{"compound": "AlSnS2", "space_group": "I4/mcm, #140", "method": "DFT (PBEsol)", "density of states within about 0.4 eV of the Fermi level [states/eV per atom]": 0.304}
{"compound": "ZnSiN2", "space_group": "R3m, #160", "system": "shear strain of +4.5% between the [1-100] and [0001] directions", "method": "DFT (PBEsol)", "calculated smallest direct gap [eV]": 0.710}
{"compound": "CuPt-ordered InAlP2", "space_group": "R3m", "system": "-3% biaxial strain in the (0001) plane, other dimensions held", "method": "DFT (r2SCAN)", "mean distance to the nearest neighbour [Å]": 2.369, "shortest distance from P to its first shell of neighbours [Å]": 2.324, "longest distance from P to its first shell of neighbours [Å]": 2.518}
{"compound": "W3Fe5", "space_group": "P4/mmm", "system": "at 4.5 GPa", "method": "EAM (force field)", "remark": "without LO-TO splitting", "top optical phonon [cm⁻¹]": 275}
{"compound": "Sc2Ti4O11", "space_group": "C2/m, #12", "method": "AM05", "hole mass (harmonic mean over directions) [m_e]": 2.052}
{"compound": "ordered MoSe0.25Te1.75", "space_group": "Cm, #8", "method": "rVV10", "volume [Å³ per atom]": 26.0}
{"compound": "delta-AuSn", "space_group": "P63/mmc", "method": "optB86b-vdW", "density of states within about 0.2 eV of the Fermi level [states/eV per atom]": 0.332, "mean Fermi velocity [10⁵ m/s]": 11.39}
{"compound": "NbCo4Al", "space_group": "F-43m, #216", "system": "uniaxial [001] strain of -0.75%", "method": "DFT (LDA)", "calculated band gap [eV]": 0.00}